DFT results

CdHgZn₂S₄ (I-42m, No. 121) by DFT-PBEsol => volume per atom 22 Å3/atom
Ag₅BrI₄ (I4/mmm, No. 139), -1% biaxial strain parallel to (110) by AM05 => volume per atom 27 Å3/atom
CaY₃Pt₄Zn₂ (C2, No. 5) by hybrid DFT (HSE06) => volume per atom 21 Å3/atom
Ga₃Al₃TeSe₂S₃ (P31m, No. 157), -2% biaxial strain parallel to (0001) by DFT (LDA) => volume per atom 23 Å3/atom